First-principles data

When Ba2BC2N2(CN) (space group #160) is calculated with DFT-r2SCAN, the density ρ is 3.48 g cm⁻³, the ΔE vs. competing phases is 297 meV per atom and the atomisation energy per atom is 5.80 eV atom⁻¹.